| compound | space group | theory | result |
|---|---|---|---|
| monoclinic Fr3UCl6 | P2_1/c | r2SCAN+U | magnetisation 0.083 T |
| hexagonal CaRh3ZnSi | P-6m2 | r²SCAN | permittivity at 633 nm (ε1) -8.1; permittivity at 633 nm (ε2) 13 |
| orthorhombic Mg14VZn | Amm2 | r²SCAN | nearest neighbours (Mg–Zn) 2.97 Å; nearest neighbours (Mg–V) 2.98 Å; nearest neighbours (Mg–Mg) 3.04 Å |
| tetragonal BaZrSe2S | P4/mmm | r2SCAN+rVV10 | electron mass (in the ab plane) 0.18 m_e; electron mass (along c) 0.99 m_e |
| tetragonal MnCuAu2 | P4/mmm | r²SCAN | log moment slope with log volume 0.24; hydrostatic bulk modulus 139 GPa |
| rhombohedral Cm5PS4 | R-3m | r²SCAN | formation energy -2.07 eV per atom |
| monoclinic Zr2TeS3 | C2/m | r2SCAN+rVV10 shifted to the HSE06 gap | refractive index at long wavelengths 3.38; electronic permittivity 11.4; refractive index at 589 nm 3.92; birefringence at long wavelengths 0.997; birefringence at 589 nm 2.251; onset of direct absorption at 1 per μm 0.97 eV |
| VFePt2 | P4/mmm | r²SCAN | mean Bader basin volume (V) 9.4 Å³; mean Bader basin volume (Fe) 10.5 Å³; mean Bader basin volume (Pt) 18.0 Å³ |